Calculated properties

Compound & Space group & Theory & Result \\
\hline
intermetallic LiTiPtIn & F-43m, No. 216 & DFT (PBEsol) & ε(0) 30.3 \\
Rb2LiScF6 & Fm-3m & DFT-LDA & theoretical min. direct gap 6.798 eV \\